monoclinic O₂Zr (space group P2₁/c), vacancy-Cl pair (VO–ClO), charge -2, spin 1/2, on the O site with 4 Zr at a mean 2.21 Å and the O site with 3 Zr at a mean 2.09 Å, about C1 symmetry, nucleus: Zr with 5 O at 2.13 to 2.45 Å and 1 Cl at 2.41 Å, 3.19 Å from the atom with the most spin | DD-PBE0 on HSE06 geometries (remark: not checked against measurements) | e²qQ/h (⁹¹Zr) 17.9 MHz